First-principles data

[r²SCAN] La2Ir4InGa3 (P-4m2): unscreened free-electron (Drude) plasma energy = 3.73 eV, lowest unscreened intraband plasma energy over electric-field directions = 3.21 eV, lowest volume plasmon energy E_p = 13.31 eV, solar absorptance α_s (opaque) = 43 %, luminous transmittance T_lum for a 10 nm thin film = 20 %, hyperbolic window width = 0.00 eV
[r2SCAN+rVV10] La2SI2 (R-3m, No. 166): unscreened free-electron (Drude) plasma energy = 1.55 eV, lowest unscreened intraband plasma energy over electric-field directions = 0.13 eV, lowest volume plasmon energy E_p = 1.80 eV, width of the transparency window above the plasmon = 0.00 eV, solar absorptance α_s (opaque) = 61 %, luminous transmittance T_lum for a 10 nm thin film = 65 %
[r²SCAN] lutetium technetium germanide (LuTc4Ge2) (Cmmm, No. 65): unscreened free-electron (Drude) plasma energy = 3.82 eV, lowest unscreened intraband plasma energy over electric-field directions = 2.22 eV, lowest volume plasmon energy E_p = 15.38 eV, solar absorptance α_s (opaque) = 46 %, luminous transmittance T_lum for a 10 nm thin film = 19 %, hyperbolic window width = 0.00 eV
[r²SCAN] Mg-Au-Zn compound MgAuZn2 (I-4m2, No. 119): unscreened free-electron (Drude) plasma energy = 7.65 eV, lowest unscreened intraband plasma energy over electric-field directions = 6.88 eV, lowest volume plasmon energy E_p = 10.83 eV, quasi-static Q_LSPR (−ε_1/ε_2) at 633 nm = 1.2, solar absorptance α_s (opaque) = 18 %, luminous transmittance T_lum for a 10 nm thin film = 16 %